Simulation summary

PdAgO2 (space group Pmmm), -2% biaxial strain in the (001) plane | DFT-PBEsol | lowest optical-branch frequency at the BZ center (negative for an imaginary mode) 112.0 cm⁻¹
orthorhombic ZnY3N (space group Pmmm), on the lattice of MgY3N | DFT-HSE06 | lowest optical-branch frequency at the BZ center (negative for an imaginary mode) 61.85 cm⁻¹
MgTe (space group R-3m), +2% uniaxial strain along [11-20] | r2SCAN+D3(BJ) | lowest optical-branch frequency at the BZ center (negative for an imaginary mode) 62.41 cm⁻¹
A15 Nb3Rh, +0.5% uniaxial strain along [110] | DFT-r2SCAN | lowest optical-branch frequency at the BZ center (negative for an imaginary mode) 108.5 cm⁻¹
CsSbCl6 (space group R-3), -1.2% biaxial strain in the (0001) plane | r2SCAN+D3(BJ)-ATM | lowest optical-branch frequency at the BZ center (negative for an imaginary mode) 51.42 cm⁻¹ | orientationally averaged electronic relative permittivity ε_r,∞ 3.043 | directionally averaged long-wavelength refractive index 1.744 | optical anisotropy Δn (n_e − n_o) 0.017
orthorhombic CsHO (space group Cmc2_1), +1.5% biaxial strain in the (001) plane | DFT-r2SCAN | lowest optical-branch frequency at the BZ center (negative for an imaginary mode) 50.05 cm⁻¹ | orientationally averaged electronic relative permittivity ε_r,∞ 2.746 | directionally averaged long-wavelength refractive index 1.657
tetragonal RbNaCd2P2 (space group P4mm), on the lattice of RbNaMg2P2 | DFT-r2SCAN | lowest optical-branch frequency at the BZ center (negative for an imaginary mode) 74.35 cm⁻¹
orthorhombic B5N4Sb (space group Imm2) | DFT-PBEsol | lowest optical-branch frequency at the BZ center (negative for an imaginary mode) -542.2 cm⁻¹
orthorhombic Zr3MoIr2 (space group Cmmm), on the lattice of Ti3MoIr2 | PET-MAD-S 1.6 (machine-learned potential) | lowest optical-branch frequency at the BZ center (negative for an imaginary mode) 92.34 cm⁻¹
BaTe3 (space group C2/m) | DFT-PBEsol | lowest optical-branch frequency at the BZ center (negative for an imaginary mode) 33.58 cm⁻¹
hexagonal titanium(II) selenide (space group P6_3/mmc) | DFT (LDA) | lowest optical-branch frequency at the BZ center (negative for an imaginary mode) 177.9 cm⁻¹
monoclinic TiSnS3Se (space group C2/m) | DFT-PBEsol | lowest optical-branch frequency at the BZ center (negative for an imaginary mode) -103.1 cm⁻¹
tetragonal Ag4O3 (space group I4_1/amd) | DFT-r2SCAN | lowest optical-branch frequency at the BZ center (negative for an imaginary mode) -85.19 cm⁻¹
Hg2STe (space group P-4m2), +3% biaxial strain in the (001) plane | DFT-PBEsol | lowest optical-branch frequency at the BZ center (negative for an imaginary mode) 19.42 cm⁻¹
orthorhombic La2Pt4ZnAg3 (space group C222) | SevenNet-l3i5 (machine-learned potential) | lowest optical-branch frequency at the BZ center (negative for an imaginary mode) 26.43 cm⁻¹
trigonal CdHg2Zn3Se6 (space group P3m1) | PET-MAD-S 1.6+D3(BJ) (machine-learned potential) | lowest optical-branch frequency at the BZ center (negative for an imaginary mode) 16.72 cm⁻¹
cubic ScAuCo4 (space group F-43m) | SevenNet-l3i5 (machine-learned potential) | lowest optical-branch frequency at the BZ center (negative for an imaginary mode) 87.57 cm⁻¹
tetragonal Cu2ZnPbS4 (space group I-42m) | DFT-r2SCAN | lowest optical-branch frequency at the BZ center (negative for an imaginary mode) 69.75 cm⁻¹
orthorhombic Ga3BP3Sb (space group Amm2), on the lattice of Al3BP3Sb | DFT-HSE06 | lowest optical-branch frequency at the BZ center (negative for an imaginary mode) 82.54 cm⁻¹
tetragonal Co4Ni4AsP3 (space group I4mm) | DFT-PBEsol | lowest optical-branch frequency at the BZ center (negative for an imaginary mode) 47.59 cm⁻¹
Ba2CdCu (space group R3m) | DFT-PBEsol | lowest optical-branch frequency at the BZ center (negative for an imaginary mode) 48.11 cm⁻¹
tetragonal MgZnPb2As4 (space group I-4), +2.4% uniaxial strain along [100] | DFT-PBEsol | lowest optical-branch frequency at the BZ center (negative for an imaginary mode) 42.90 cm⁻¹
orthorhombic GaAlB2Sb4 (space group Pmm2), +3% biaxial strain in the (001) plane | optPBE-vdW | lowest optical-branch frequency at the BZ center (negative for an imaginary mode) 63.61 cm⁻¹
orthorhombic HfZr3Au8 (space group Immm) | DFT-PBEsol | lowest optical-branch frequency at the BZ center (negative for an imaginary mode) 36.52 cm⁻¹